First-principles data

PET-OMAD-S (machine-learned potential) gives RbNa<sub>2</sub>Cu<sub>3</sub>P<sub>2</sub> (R-3m, #166) a second-order elastic constant C<sub>44</sub> of 34.03 GPa, a ν<sub>VRH</sub> of 0.234, a polycrystalline longitudinal sound velocity of 4.111 km/s, a polycrystalline shear wave velocity of 2.422 km/s and a Debye temperature Θ<sub>D</sub> from the average sound velocity of 295.9 K.